Calculated properties

r2SCAN gives PdBeAs [P4/nmm] a formation enthalpy of -0.17 eV/atom.
r2SCAN gives monoclinic LaS2 a ratio of coherence conductivity κc to total lattice thermal conductivity κL at room temperature (BTE with the r2SCAN functional) of 5 %, a κL,max/κL,min at room temperature (r2SCAN, BTE) of 1.22 and a Γ_4ph/Γ_total of heat-carrying phonons at room temperature (r2SCAN, BTE) of 5 %.
r²SCAN+rVV10 gives LaPtSn [#216] a maximum on-site magnetic moment of 0.15 Bohr magnetons, a magnetisation μ0M of 0.12 T, a magnitude of the spin polarization at the Fermi level of 70 % and a FM stabilisation energy against the most favourable competing order of 9.7 meV per magnetic atom.
Experiment gives CaTiO3 (Pnma) a formation enthalpy of -1660.6 kJ/mol (298 K). HSE06 predicts that cubic CaTiO3 [#221] has a formation enthalpy of -3.22 eV/atom.